formula  theory  remark  log10 k_des (s⁻¹) at 200 °C  log10 k_des (s⁻¹) at 300 °C  log10 k_des (s⁻¹) at 400 °C
SiH3I adsorbed on Si-terminated PtSi(011) (axes b < a < c)  detailed balance with unit sticking on optB88-vdW//rev-vdW-DF2  the same calculation in rev-vdW-DF2 missed its lab check on binding energies  10.4  11.2  11.7
WO2Br2(ads) on W(110)  detailed balance with unit sticking on RPBE//rev-vdW-DF2  the same calculation in rev-vdW-DF2 missed its lab check on binding energies; a bond is so stretched that an adsorbate may be little more than its pieces  -12.4  -7.1  -3.4
Al(C2H5)F2/CoAl(110) with mixed Al/Co termination  detailed balance with unit sticking on RPBE//rev-vdW-DF2  the same calculation in rev-vdW-DF2 missed its lab check on binding energies  8.8  10.4  11.4
SiCl2/Ti5Si3(0001) with mixed Si/Ti termination  detailed balance with unit sticking on RPBE//rev-vdW-DF2  the same calculation in rev-vdW-DF2 missed its lab check on binding energies; the program warned about an electronic state; some starts fell apart, so it may be short-lived  -9.0  -4.4  -1.2
Ni(CH2CHCH2)2/δ-Ni2Si(100) (Ni-terminated, axes b < a < c)  detailed balance with unit sticking on rev-vdW-DF2  this method missed its lab check on binding energies  -12.1  -6.9  -3.2
SiBr3N(CH3)2 on the Si-terminated C49-TiSi2(021) surface (a < c < b)  detailed balance with unit sticking on optB88-vdW//rev-vdW-DF2  the same calculation in rev-vdW-DF2 missed its lab check on binding energies  9.7  11.2  12.1
CH2CHCHCO(ads) on Ru(0001)  detailed balance with unit sticking on RPBE//rev-vdW-DF2  the same calculation in rev-vdW-DF2 missed its lab check on binding energies  0.9  4.1  6.3
PH3 surface species on a RuAl(100) slab with aluminum termination  detailed balance with unit sticking on optB88-vdW//rev-vdW-DF2  the same calculation in rev-vdW-DF2 missed its lab check on binding energies  10.1  11.3  12.1
Al(CH3)2Br(ads) on Mo(321)  detailed balance with unit sticking on RPBE//rev-vdW-DF2  the same calculation in rev-vdW-DF2 missed its lab check on binding energies; some starts fell apart, so it may be short-lived  2.7  5.4  7.3
IrO2(ads) on Ir(111)  detailed balance with unit sticking on r2SCAN+rVV10//rev-vdW-DF2  the same calculation in rev-vdW-DF2 missed its lab check on binding energies  -30.9  -22.5  -16.6
P(CH3)3(ads) on Cu(111)  detailed balance with unit sticking on RPBE//rev-vdW-DF2  the same calculation in rev-vdW-DF2 missed its lab check on binding energies  12.2  12.8  13.3
Al(CH3CH(CH2)CH3)2Cp adsorbed on Al-terminated Al3Ti(110)  detailed balance with unit sticking on rev-vdW-DF2  this method missed its lab check on binding energies  9.9  11.4  12.3